DFT results

[DFT (PBEsol)] CdZn4Se4Te (Imm2, #44): VRH shear modulus G = 23.84 GPa, Hill-averaged Young's modulus = 63.03 GPa, Poisson's ratio νH in the Hill approximation = 0.322, longitudinal sound speed in the polycrystalline material = 4.044 km/s, vt (polycrystal) = 2.074 km/s
[r2SCAN meta-GGA] MgAgInS3 (Cm, #8): VRH shear modulus G = 16.57 GPa, Hill-averaged Young's modulus = 45.44 GPa, Poisson's ratio νH in the Hill approximation = 0.371, longitudinal sound speed in the polycrystalline material = 4.510 km/s, vt (polycrystal) = 2.042 km/s, Debye temperature from elastic wave velocities = 238.0 K
[MACE-MPA-0 (machine-learned potential)] ZrTiCu (P4/nmm, #129): VRH shear modulus G = 37.99 GPa, Hill-averaged Young's modulus = 101.4 GPa, elastic modulus C11 = 142.1 GPa, elastic modulus C12 = 65.51 GPa, elastic modulus C13 = 91.38 GPa, elastic modulus C33 = 139.0 GPa
[PET-OMat-S (machine-learned potential)] Hf2FePtSb2 (I-42d): VRH shear modulus G = 69.77 GPa, Hill-averaged Young's modulus = 179.1 GPa, elastic modulus C11 = 231.8 GPa, elastic modulus C12 = 95.18 GPa, elastic modulus C13 = 87.03 GPa, elastic modulus C33 = 240.4 GPa
[PET-OMat-S (machine-learned potential)] Ca3Au6Si5Ge (Fmm2): VRH shear modulus G = 24.92 GPa, Hill-averaged Young's modulus = 68.22 GPa, highest phonon frequency at q = 0 for the cell used in the calculation = 427.4 cm⁻¹, mixing energy relative to CaAu2Ge2 and CaAu2Si2 in the I4/mmm structure = -0.275 meV/atom, Poisson's ratio νH in the Hill approximation = 0.368, longitudinal sound speed in the polycrystalline material = 3.747 km/s
[PET-MAD-S 1.6 (machine-learned potential)] ScRhPtSn (I-4m2, #119): VRH shear modulus G = 45.54 GPa, Hill-averaged Young's modulus = 123.6 GPa, elastic modulus C11 = 194.7 GPa, elastic modulus C12 = 95.85 GPa, elastic modulus C13 = 136.9 GPa, elastic modulus C33 = 179.9 GPa
[PET-OMAD-S (machine-learned potential)] Mg3Hg2Se5 (I-4m2): VRH shear modulus G = 12.98 GPa, Hill-averaged Young's modulus = 35.69 GPa, elastic modulus C11 = 70.08 GPa, elastic modulus C12 = 32.02 GPa, elastic modulus C13 = 42.50 GPa, elastic modulus C33 = 54.00 GPa
[SevenNet-0 (machine-learned potential)] BaSr2RhO5 (Immm, #71): VRH shear modulus G = 40.97 GPa, Hill-averaged Young's modulus = 108.1 GPa, Poisson's ratio νH in the Hill approximation = 0.319, longitudinal sound speed in the polycrystalline material = 5.142 km/s, vt (polycrystal) = 2.651 km/s, Debye temperature from elastic wave velocities = 353.1 K
[PET-OMat-S (machine-learned potential)] TiNb2Ge6 (C222): VRH shear modulus G = 86.77 GPa, Hill-averaged Young's modulus = 213.4 GPa, Poisson's ratio νH in the Hill approximation = 0.229, longitudinal sound speed in the polycrystalline material = 5.726 km/s, vt (polycrystal) = 3.393 km/s, Debye temperature from elastic wave velocities = 440.5 K
[DFT (PBEsol)] CsNa2Li3Bi2 (P3m1): VRH shear modulus G = 4.76 GPa, Hill-averaged Young's modulus = 12.88 GPa, elastic modulus C11 = 33.52 GPa, elastic modulus C12 = 14.04 GPa, elastic modulus C13 = 2.79 GPa, elastic modulus C33 = 28.22 GPa
[DFT (PBEsol)] RbTiSe2 (C2/c, #15): VRH shear modulus G = 7.77 GPa, Hill-averaged Young's modulus = 20.04 GPa, largest local magnetic moment (spin contribution) = 0.792 μB, Poisson's ratio νH in the Hill approximation = 0.290, longitudinal sound speed in the polycrystalline material = 2.611 km/s, vt (polycrystal) = 1.421 km/s
[PET-OMat-S (machine-learned potential)] Hf3MnN (Cmcm, #63): VRH shear modulus G = 77.14 GPa, Hill-averaged Young's modulus = 200.4 GPa, Poisson's ratio νH in the Hill approximation = 0.299, longitudinal sound speed in the polycrystalline material = 4.584 km/s, vt (polycrystal) = 2.455 km/s, Debye temperature from elastic wave velocities = 326.1 K
[HISS] La2SnO5 (Pbam): VRH shear modulus G = 75.40 GPa, Hill-averaged Young's modulus = 197.3 GPa, Poisson's ratio νH in the Hill approximation = 0.308, longitudinal sound speed in the polycrystalline material = 6.066 km/s, vt (polycrystal) = 3.193 km/s, Debye temperature from elastic wave velocities = 447.8 K
[PET-MAD-S 1.6 (machine-learned potential)] BaSrSnTe3 (C2, #5): VRH shear modulus G = 18.61 GPa, Hill-averaged Young's modulus = 46.57 GPa, highest phonon frequency at q = 0 for the cell used in the calculation = 131.0 cm⁻¹, mixing energy relative to Ba2SnTe3 and Sr2SnTe3 in the C2/c structure = 12.77 meV/atom, Poisson's ratio νH in the Hill approximation = 0.251, longitudinal sound speed in the polycrystalline material = 3.268 km/s
[SevenNet-l3i5 (machine-learned potential)] half-Heusler MnPtSn: VRH shear modulus G = 23.11 GPa, Hill-averaged Young's modulus = 64.56 GPa, elastic modulus C11 = 131.8 GPa, elastic modulus C12 = 90.90 GPa, elastic modulus C44 = 25.08 GPa, Poisson's ratio νH in the Hill approximation = 0.397
[SevenNet-l3i5+D3(BJ) (machine-learned potential)] Al2S2Te (C2/m, #12): VRH shear modulus G = 16.58 GPa, Hill-averaged Young's modulus = 42.02 GPa, highest phonon frequency at q = 0 for the cell used in the calculation = 456.1 cm⁻¹, Poisson's ratio νH in the Hill approximation = 0.267